[RPBE//rev-vdW-DF2] reaction NH3* + F* → NH2* + HF* on Mo(110) precovered with 10.7 F per nm², 1.12 nm² cell (remark: not checked against measurements; the layer rearranges into a higher form than its reference, and a lower one may exist; an adsorbed state may be short-lived; the layer has a lower arrangement that the search missed): reaction energy at infinite separation of the adsorbed species = 0.82 eV
[rev-vdW-DF2//r2SCAN+rVV10] clean Si(100)-p(2×2) with buckled dimers, AsH3 adsorbed, 1.18 nm² cell (remark: this method missed its lab check on desorption): ΔE_ads for the molecularly adsorbed state (negative = stable) = -0.85 eV
[r2SCAN-D4//ωB97X-D3(BJ)] gas-phase ion-pair dissociation e⁻ + Nb(O)H3 → Nb(O)H2⁺ (rearranged) + H⁻ + e⁻ (remark: not checked against measurements; a ground state's spin is unsure): thermochemical onset at 0 K = 10.21 eV
[optB88-vdW//rev-vdW-DF2] the reaction NiCl2* + H* → NiCl* + HCl* on Ni-terminated δ-Ni2Si(100) (axes b < a < c) (remark: this method puts whole depositions too far uphill): reaction energy at infinite separation of the adsorbed species = 0.91 eV
[rev-vdW-DF2//r2SCAN+rVV10] Si0.5Ge0.5(100)-(2×1), with one F on each dimer atom, etch step (*Ge)2(*SiF)GeF + F(g) → (*Ge)2GeF2 + *SiF• (F• breaking the Ge-Si dimer bond, from the Ge side), 1.22 nm² cell (remark: r2SCAN+rVV10 missed its lab check on barriers; a barrierless path may exist; its electronic state is in doubt; one random arrangement of the alloy; semilocal DFT tends to lower or remove radicals' barriers): energy barrier from the start of the reaction path = 0.36 eV, apparent activation barrier relative to the separated reactants = -3.09 eV, reverse activation energy = 0.29 eV
[r2SCAN+rVV10] amorphous MoO3 surface bearing 4.1 OH groups per square nanometer, a model of the native oxide on Mo metal, tetrakis(dimethylamido)hafnium adsorbed on a full inhibitor layer of acetic acid (bound by AcOH + OH* → C2H3O2* + H2O; 4.1 per nm²), 1.46 nm² cell (remark: not checked against measurements; a structure isn't fully relaxed; includes a rearrangement of the surface; one patch of a glass that a learned potential made; the reference layer relaxed to a lower form): ΔE_ads for the molecularly adsorbed state (negative = stable) = -1.67 eV
[DFT-HSE06] an O vacancy with added N near the interface of amorphous HfO2 on amorphous In3GaZn2O8, 2.9 Å into the amorphous In3GaZn2O8 from interface 1 (remark: one site in one model; includes a wider rearrangement of the stack; a lower structure may be missing; its depth differs with its charge; not checked against measurements): nitrogen binding energy (positive when bound, relative to the free atom) for EF at the top of the valence band of amorphous In3GaZn2O8 = 3.99 eV
[DD-PBE0 on HSE06 geometries] alpha-quartz SiO2 (No. 154), complex formed by Mg on the Si site and an O vacancy, charge -1, spin 1/2, about C1 symmetry, nucleus: Si with 3 O at 1.61 to 1.62 Å, with the most spin: spin-up minus spin-down electron count in the atom's Voronoi cell = 0.663 electrons
[r2SCAN + dilute-defect thermodynamics] Mo3Al (No. 223), 0.2 at.% excess Mo (remark: this method missed its lab check on diffusion in compounds): sum of effective vacancy formation energy and migration energy for diffusion via Al vacancies at 300 °C = 6.19 eV, sum of effective vacancy formation energy and migration energy for diffusion via Mo vacancies at 300 °C = 5.12 eV, apparent diffusion activation energy at 300 °C, Al antisite–vacancy complex mechanism, formation plus migration = 9.01 eV, apparent diffusion activation energy at 300 °C, Mo antisite–vacancy complex mechanism, formation plus migration = 5.86 eV, apparent activation energy for interstitial-mediated diffusion at 300 °C, Al interstitial, formation plus migration = 8.35 eV, apparent activation energy for interstitial-mediated diffusion at 300 °C, Mo interstitial, formation plus migration = 7.69 eV
[DFT-HSE06] monoclinic HfO2 (No. 14), P on the O site, on the O site with 3 Hf neighbours at a mean 2.08 Å, net spin 0 μB at charge +3 and 1 μB at charge +2, in a metastable form at charge +3 (remark: it has rearranged away from the named sites; one charge is never the lowest (negative U)): mass-weighted atomic displacement between the relaxed +3 and +2 charge states = 5.39 amu^½ Å, largest atomic displacement between the +3 and +2 charge states = 0.63 Å
[r2SCAN+rVV10] clean (100) facet of the cubic polymorph of TaN (distorted structure), Cl atom (bonded to Ta of the surface) of reacted SiHCl3 (split into Cl2HSi (on Ta) and Cl (on Ta)), coverage 0.65 per nm² (remark: the thin slab distorts; the surface is metastable, as it has a lower form; other products may be lower): Cl–Ta bond length to the surface = 2.41 Å, vertical distance above the highest heavy atom of the adsorbate-free surface = 1.9 Å
[optB88-vdW//rev-vdW-DF2] MoSi2(10-11) surface reaction SiClI2* → SiI2* + Cl* (hexagonal crystal structure, Si-terminated slab) (remark: not checked against measurements; the surface itself rearranges): reaction energy at infinite separation of the adsorbed species = -0.70 eV
[r2SCAN+rVV10] fluorosilicate glass (SiOF) with 7 atomic percent fluorine (model composition Si36F8O68), one NH3 molecule, at one cell's bottleneck, centred 2.37 Å from the nearest atom of the undisturbed glass, closest contact H to F 1.89 Å (remark: the glass is a bond-switching model): jump distance = 2.8 Å, maximum displacement of any glass atom between the initial and final states of the hop = 0.5 Å, barrier height of that single hop above the higher of its two minima, at coarser numerical settings = 0.40 eV, hopping barrier for that one jump from its deeper minimum, using coarser settings = 0.56 eV
[DFT-PBEsol] Ca2InN (No. 63), r2SCAN structure, axes a < c < b: average Fermi velocity = 5.06 ×10⁵ m/s
[r2SCAN+rVV10] β-ZrF4(100), reaction Zr* + 4 F* + 2 Zn(C2H5)2(g) → Zr vacancy + ZrF2(C2H5)2(g) + 2 ZnF(C2H5)(g) at a top Zr atom (originally bonded to 6 F), 1.54 nm² cell (remark: this method missed its lab check on which materials etch): overall reaction energy, normalized per atom removed = 5.78 eV
[RPBE] W substituting for Al at the (101)[010] symmetric tilt grain boundary in θ-CuAl2, one solute atom per 0.92 nm² (remark: not checked against measurements; a lower structure of the clean boundary exists): free-surface minus interface segregation energy per solute atom (Rice-Wang, negative = embrittling), with the most stable site on either fracture surface = 0.27 eV
[PBEsol + non-self-consistent spin-orbit coupling on rescaled r2SCAN geometries] MoP (P-6m2), free-standing 0.56 nm thick (10-10) film, 4 atomic layers, unlike faces with the top one P-terminated, 300 K, current along [0001] (remark: not checked against measurements): width-normalised ballistic conductance for a chemical potential shift of -0.2 eV = 7.07 G₀/nm, width-normalised ballistic conductance for a chemical potential shift of -0.1 eV = 6.09 G₀/nm, width-normalised ballistic conductance for a chemical potential shift of +0.1 eV = 4.65 G₀/nm, width-normalised ballistic conductance for a chemical potential shift of +0.2 eV = 4.97 G₀/nm
[r2SCAN+rVV10] a free-standing (101) film of 8 cation layers cut from polar orthorhombic (Pca21) Hf0.5Zr0.5O2, polar axis c, Hf and Zr in alternate planes, with 3 H2O taken up on each face and 1 × (H⁺ taken off on the positive face and H⁺ added on the negative face) per 37 Å² cell (remark: not checked against measurements): expansion (+) or contraction (−) of the 1–2 cation layer spacing relative to bulk (numbering starts at the face the polarization points toward) = -9.7 %, expansion (+) or contraction (−) of the 2–3 cation layer spacing relative to bulk (numbering starts at the face the polarization points toward) = 4.9 %, expansion (+) or contraction (−) of the 3–4 cation layer spacing relative to bulk (numbering starts at the face the polarization points toward) = -2.1 %, expansion (+) or contraction (−) of the 4–5 cation layer spacing relative to bulk (numbering starts at the face the polarization points toward) = 0.5 %, expansion (+) or contraction (−) of the 5–6 cation layer spacing relative to bulk (numbering starts at the face the polarization points toward) = -0.8 %, expansion (+) or contraction (−) of the 6–7 cation layer spacing relative to bulk (numbering starts at the face the polarization points toward) = 1.2 %
[r2SCAN+rVV10] rearranged form of amorphous Si3N4 with F and NH, after replacing 3.4 N per nm² by 3 F each, removal of one surface atom as SiF4(g), 1.16 nm² cell (remark: not checked against measurements; a rebuilt layer, which a real surface needn't reach; an upper bound; one patch of a glass that a learned potential made): minimum removal energy over the sites sampled, any ligands coming from the surface = 3.65 eV
[LC-ωPBE-D3(BJ)/SMD//B3LYP-D4] aqueous cleavage of the Si-Si bond of SiH(OH)-SiH2 in the ring SiH(OH)(SiH2)3 (a cluster model of amorphous silicon) by F⁻, 3 further explicit waters, etchant at 1 mol/L, associative path (remark: this method missed its lab check; the change with temperature is unreliable): log10 of the reaction rate per bond in 1/s from the Eyring equation at 80 °C with 1 M etchant = 4.7
[DFT-r2SCAN] zinc-blende AlP (F-43m), interstitial Mg: closest magnesium–phosphorus distance, charge state +2 = 2.40 Å
[r2SCAN+rVV10] free-standing (112) slab of tetragonal (P42/nmc) ZrO2 with 12 cation layers, indexed on a 3.6 × 3.6 × 5.2 Å cell, bare (remark: the same calculation in HSE06 missed its lab check; the k-mesh can miss a band edge): ionization energy (IE) from the bulk VBM to the mean vacuum level of the two faces = 7.08 eV
[DFT-r2SCAN] beta-Ga2O3 (No. 12), Zn on the Ga site, tetrahedral Ga site, charge -1: Zn-O bond length (3 nearest O atoms) = 1.92 Å, radial force constant kr between Zn and each of its 3 nearest O neighbours = 8.4 eV/Å², 4th shortest Zn–O interatomic distance = 1.96 Å, Zn–O stretching force constant for the 4th nearest O atom = 6.1 eV/Å²
[rev-vdW-DF2] CH3NCHO/Cu(111) adsorption system (remark: this method missed its lab check): reaction energy of formation from gaseous CH4, NH3, H2O and H2 = 2.23 eV
[HISS] Si dangling bond with two Ge back bonds and one Si back bond near the interface between a HfO2/SiO2 stack and Si0.75Ge0.25(001) strained to the Si lattice constant, 0.6 Å into the Si0.75Ge0.25 from interface 4, the lower (001) face of Si0.75Ge0.25 against SiO2, total charge -1, reaction: Si-H → H in one of that atom's back bonds (remark: one path at one site in one model; the bonds that change differ from those named; the same calculation in HSE06 missed its lab check): energy of the final state relative to the neutral passivated site alone and an electron at the conduction edge of Si0.75Ge0.25 = 1.81 eV
[HISS] interstitial O near the interfaces of the Si(110)/SiO2/HfO2 stack, 0.7 Å into the amorphous SiO2 from interface 3, the second interface of SiO2 with HfO2, bonded to 1 Hf + 1 O at charge 0, bonded to 3 Hf at charge -2, Fermi level at the VBM of Si, against O2 molecules (remark: one site in one model; a lower state of another sort isn't counted; not checked against measurements): formation energy for a defect charge of 0 = 1.91 eV, formation energy for a defect charge of -1 = 0.88 eV
[DFT-HSE06] hydrogen interstitial defect in a-In-Zn-O, In/Zn = 1/1, mean over 3 sites with 1 In + 2 Zn around the site (remark: a learned potential made the glass; not checked against measurements; in r2SCAN it would probably ionise first at some sites; a larger cell would probably lower r2SCAN's barrier at some sites): min. hopping barrier (single hop), H moving among metals, charge state -1 = 1.09 eV
[LC-ωPBE-D3(BJ)/SMD//B3LYP-D4] hydrolytic cleavage of the silicon–oxygen bond of the SiO2 model compound Si(OSiH3)2(OCH3)-OSiH3 facilitated by aqueous H3PO4, 3 further explicit waters, etchant at 1 mol/L, associative path (remark: this method missed its lab check): relative Gibbs energy of the pre-reactive complex (25 °C, separated reactants as zero) = 18.3 kJ mol⁻¹, Gibbs free energy of the first transition state (Si-O bond formation) relative to the separated reactants at 25 °C = 69.8 kJ mol⁻¹, free energy of intermediate 1 (adduct) at 25 °C with respect to the separated reactants = 65.7 kJ mol⁻¹, relative Gibbs energy of TS2 (hydrogen transfer, 25 °C, separated reactants as zero) = 83.4 kJ mol⁻¹, Gibbs energy ΔG of the 2nd intermediate (addition complex) relative to the infinitely separated reactants at 25 °C = 83.1 kJ mol⁻¹, ΔG(TS3, H transfer) vs. separated reactants at 25 °C = 85.8 kJ mol⁻¹
[DFT-r2SCAN] Si2N2O (No. 36), B on the Si site, charge -1: Q_N (Bader, single atom at r = 3.3 Å from the defect centre) = -2.31 e, Q_O (Bader, single atom at r = 3.4 Å from the defect centre) = -1.64 e, Q_N (Bader, single atom at r = 3.4 Å from the defect centre) = -2.31 e
[rev-vdW-DF2] 4-layer stack of H-MoTe2 in AbA BcB CaC BcB stacking, sites lettered from the bottom, anions in capitals (remark: not checked against measurements): distance between neighboring atomic planes at the interface of layers 1 and 2 from the bottom = 3.439 Å, distance between neighboring atomic planes at the interface of layers 2 and 3 from the bottom = 3.442 Å, distance between neighboring atomic planes at the interface of layers 3 and 4 from the bottom = 3.440 Å
[PBEsol (partly with r2SCAN force constants) + T-matrix and Boltzmann transport] ZnInGaO4 (No. 160), Ti on the Zn site, ordered model, charge +2, no free-carrier scattering, averaged over directions (remark: the same calculation in r2SCAN missed its lab check on dopants that give free carriers; the defect's scattering is probably a little low; the real, disordered material conducts heat much less well): threshold defect concentration (10% decrease in lattice thermal conductivity κ_lat, 300 K) = 7.2e+19 cm^-3
[DFT-r2SCAN] Mg-doped wurtzite ZnO with Mg on 4.17% of cation sites, stress-free, one quasi-random Zn46Mg2O48 cell, single domain (remark: not checked against measurements): piezoelectric coefficient e33 = 1.27 C/m², piezoelectric coefficient e31 = -0.64 C/m², piezoelectric coefficient e15 = -0.49 C/m², effective thin-film piezoelectric coefficient e31,f = -1.29 C/m²